First-principles data

TmCuSn (space group No. 194), electrons by HSE06 => Seebeck coefficient S at T = 300 K and doping concentration 1e+18 cm⁻³ -2 μV/K, Seebeck coefficient S at T = 300 K and doping concentration 1e+19 cm⁻³ -2 μV/K, Seebeck coefficient S at T = 300 K and doping concentration 1e+20 cm⁻³ -2 μV/K, Seebeck coefficient S at T = 300 K and doping concentration 1e+21 cm⁻³ -2 μV/K
YCoTeO₆ (space group No. 163), absolute temperature 600 K by r2SCAN+U => phonon thermal conductivity 6.8 W m-1 K-1, isotope-pure lattice thermal conductivity (LTC) 6.9 W m-1 K-1, lattice thermal conductivity including grain-boundary scattering (100 nm grains) 5.0 W m-1 K-1, thermal diffusivity of the lattice 2.2 mm²/s, isochoric heat capacity Cv 3.18 MJ/(m³ K), anharmonic linewidth/frequency (heat-capacity-weighted, %) 1.6
SrCaMgAsP (space group No. 36) by r2SCAN+rVV10 => mean phonon frequency ⟨ω⟩ for Sr atoms 108 1/cm, mean phonon frequency ⟨ω⟩ for Ca atoms 181 1/cm, mean phonon frequency ⟨ω⟩ for Mg atoms 251 1/cm, mean phonon frequency ⟨ω⟩ for As atoms 142 1/cm, mean phonon frequency ⟨ω⟩ for P atoms 228 1/cm
Ca₃MgS₄ (space group No. 123) by r2SCAN => mean phonon frequency ⟨ω⟩ for Ca atoms 197 1/cm, mean phonon frequency ⟨ω⟩ for Mg atoms 153 1/cm, mean phonon frequency ⟨ω⟩ for S atoms 214 1/cm
CsCdAsO4 (space group P21/m) by r2SCAN => u_rms(As) along a at 298 K 0.094 Å, square root of the b-axis mean-square displacement of As at 298 K 0.119 Å, rms displacement of As along c at 298 K 0.108 Å, u_rms(O) along a at 298 K 0.123 Å, square root of the b-axis mean-square displacement of O at 298 K 0.146 Å, rms displacement of O along c at 298 K 0.138 Å
Ba₂Ag₂SbP (space group No. 187) by r2SCAN + SOC (remark: The undoped crystal's own electrons and holes change the coefficient by 10 μV/K or more up to 10¹⁸ per cm³ at 300 K, up to 10¹⁹ at 600 K and up to 10²⁰ at 900 K, and the second set's often at heavier doping and lower temperature too. Those values hang on the gap, and on giving electrons and holes the same relaxation time. r2SCAN usually makes a gap too narrow. HSE06 gives these bands a gap of 0.38 eV) => intrinsic carrier conc. (T = 300 K) 6.5e+17 cm⁻³, intrinsic carrier conc. (T = 600 K) 7.9e+18 cm⁻³, intrinsic carrier conc. (T = 900 K) 2.8e+19 cm⁻³
Th₂N₂Te (space group No. 139), absolute temperature 300 K by r2SCAN => phonon frequency below which 50% of the heat is carried for a grain size of 100 nm 88 1/cm, phonon frequency below which 90% of the heat is carried for a grain size of 100 nm 421 1/cm
Li₂Sn(OH)₆·2H₂O (space group No. 14) by r2SCAN+rVV10 => vibrational contribution to the free energy at 50 K 188 meV per atom, vibrational contribution to the free energy at 100 K 187 meV per atom, vibrational contribution to the free energy at 200 K 182 meV per atom, vibrational contribution to the free energy at 298 K 173 meV per atom, vibrational contribution to the free energy at 600 K 122 meV per atom, vibrational contribution to the free energy at 1000 K 12 meV per atom
silver bismuth tungstate (space group No. 12), holes by r2SCAN + SOC (remark: The holes are so heavy that they may hop rather than move in bands, which the calculation assumes) => Seebeck coefficient S at T = 900 K and doping concentration 1e+18 cm⁻³ 802 μV/K, Seebeck coefficient S at T = 900 K and doping concentration 1e+19 cm⁻³ 604 μV/K, Seebeck coefficient S at T = 900 K and doping concentration 1e+20 cm⁻³ 406 μV/K, Seebeck coefficient S at T = 900 K and doping concentration 1e+21 cm⁻³ 207 μV/K
HfCl4 (space group P2/c) by r2SCAN+rVV10 and r2SCAN => Fröhlich α (electrons) 4.74, polaron binding energy for electrons 143 meV, α_h 4.57, h⁺ polaron binding energy 133 meV, average longitudinal optical (LO) phonon energy 28 meV
2H-molybdenum ditelluride (space group No. 194) by r2SCAN => one-dimensional root-mean-square displacement of molybdenum at 0 K 3.4 pm, one-dimensional root-mean-square displacement of molybdenum at 300 K 7.6 pm, one-dimensional root-mean-square displacement of tellurium at 0 K 3.5 pm, one-dimensional root-mean-square displacement of tellurium at 300 K 8.2 pm
shandite-type Rh₃Pb₂Se₂ by r2SCAN => T_c (μ* = 0.10) 1.1 K, T_c (μ* = 0.16) 0.30 K